Simulation summary

Compound  Symmetry  Case  Method  Result
ordered Hf0.5Zr0.5Ni2  #216  -  PBEsol  electronic density of states near the Fermi level (within about 0.2 eV) 0.852 states/eV per atom; modulus of rigidity (Hill average) 87.82 GPa; Young's modulus E in the Hill approximation 228.5 GPa; second-order elastic constant C11 294.1 GPa; second-order elastic constant C12 140.2 GPa; second-order elastic constant C44 95.90 GPa
ordered AlP0.75As0.25  #160  -0.5% biaxial strain in the (0001) plane  RS-DDH  theoretical E_g^dir 3.047 eV